First-principles data

When Nb3HfO8 (R-3m) is calculated with WC, the average DOS within approximately ±0.4 eV of the Fermi level is 0.560 states/eV per atom.
We ran DFT (LDA) on SnNbS4 (P-3m1) and found that its average DOS within approximately ±0.4 eV of the Fermi level is 0.310 states/eV per atom.
When Pt3IrMo4 (Pmm2) is calculated with TPSS (remark: doubtful: the average over energy may be far from the value at the Fermi level itself, and can even change the other way), the average DOS within approximately ±0.4 eV of the Fermi level is 0.592 states/eV per atom.
When a neutral Hf vacancy in HfZrTiN3 (Imm2) (30-atom cell) is calculated with DFT (PBEsol), the average DOS within approximately ±0.4 eV of the Fermi level is 0.291 states/eV per atom.
We ran PBE+D3 on Al substituting for Si in rock-salt SiC (Fm-3m) (12.5% Al) and found that its average DOS within approximately ±0.4 eV of the Fermi level is 0.196 states/eV per atom.
When neutral antisite germanium on the tin sublattice (GeSn) (next to 2 Ge and 2 Sn) in ordered Ge0.25Sn0.75 (P2/m) (simulation box of 32 atoms) is calculated with DFT (r2SCAN), the average DOS within approximately ±0.4 eV of the Fermi level is 0.091 states/eV per atom.
We ran DFT (r2SCAN) on Cd substituting for Mg (next to 8 Mg) in CaMg3 (Fm-3m) (1 in 24) and found that its average DOS within approximately ±0.4 eV of the Fermi level is 0.465 states/eV per atom.
We ran DFT (PBEsol) on Ti2FeP2Cl2 (P1) (remark: doubtful: a missing or small moment may come from starting with too little spin, or none) and found that its average DOS within approximately ±0.4 eV of the Fermi level is 0.743 states/eV per atom.
We ran DFT (LDA) on ordered Ni6Al0.5Ga0.5Si (I4/mmm) (remark: doubtful) and found that its average DOS within approximately ±0.4 eV of the Fermi level is 0.708 states/eV per atom.
We ran rev-vdW-DF2 on neutral antisite cadmium on the magnesium sublattice (CdMg) in ordered Mg0.5Cd0.5Ag (Fm-3m) (simulation box of 32 atoms) and found that its average DOS within approximately ±0.4 eV of the Fermi level is 0.278 states/eV per atom.
We ran DFT (LDA) on a neutral Se interstitial in ZrSe3 (P21/m) (32-atom cell) and found that its average DOS within approximately ±0.4 eV of the Fermi level is 0.167 states/eV per atom.
When a neutral Co interstitial in CoNiSi4 (R-3m) (24-atom cell) is calculated with SCAN, the average DOS within approximately ±0.4 eV of the Fermi level is 0.188 states/eV per atom.
When the neutral nitrogen vacancy (VN) (next to 2 Hf, 3 Ti and 1 Zr) in ordered Hf0.25Zr0.25Ti0.5N (I-4m2) (simulation box of 32 atoms) is calculated with DFT (PBE), the average DOS within approximately ±0.4 eV of the Fermi level is 0.428 states/eV per atom.
We ran DFT (PBE) on ordered Si1.5Ge0.5C (P2_1) and found that its average DOS within approximately ±0.4 eV of the Fermi level is 0.117 states/eV per atom.
We ran WC on an iridium dopant on a cobalt site (IrCo) (site 1 of 3) in Al6Co5Ru (P4/mmm) (1 out of 10) and found that its average DOS within approximately ±0.4 eV of the Fermi level is 0.392 states/eV per atom.
When ordered Zr2Ta0.5Nb0.5WC4 (P-1) is calculated with DFT (LDA), the average DOS within approximately ±0.4 eV of the Fermi level is 0.321 states/eV per atom.